Computed values

Task: estimate the r2SCAN+rVV10 on rev-vdW-DF2 geometries result for an ordered monolayer of the carboxylic acid C5H10O2 (R-COOH → RCOO* + ½ H2, R = butyl) on clean copper (111) surface (4.55 molecules per nm², 1 per cell) (remark: this kind of calculation missed its lab check; such changes were mostly too negative).
Answer: work-function modification Δϕ due to the coating -1.15 eV